Formula; Symmetry; Method; Remark; Magnetic moment [μB per atom]
KCu(CO3)F; Pmc21; r2SCAN; -; 0.0
MnNi₂; No. 71; r2SCAN; the magnetic order is undecided; 0.0
GaSbS4; P2/m; r2SCAN+rVV10; -; 0.0
SrZn2(AsO4)2; P21/c; HSE06; -; 0.0
Cs₂RbAu₇; No. 65; r2SCAN; -; 0.0
Cd2Ge3O8; C2/m; r2SCAN; -; 0.0
ScAsTe; P4/nmm; r2SCAN+rVV10; -; 0.0
WC-type MoC; -; r2SCAN+rVV10; -; 0.0
IrSb; P63/mmc; r2SCAN; -; 0.0
Cd₄B₆O₁₃; No. 217; r2SCAN+rVV10; -; 0.0
chalcopyrite BeSnP₂; -; r2SCAN+rVV10; -; 0.0
NdScO₃; No. 62; r2SCAN; 4f moments left out; 0.0
Ni₄TiGeO₈; No. 160; r2SCAN+U; -; 0.0
Y₄SiS₃; No. 139; r2SCAN; -; 0.0
Nb₂Pd; No. 139; r2SCAN; -; 0.0
HfZr₃O; No. 221; r2SCAN; -; 0.0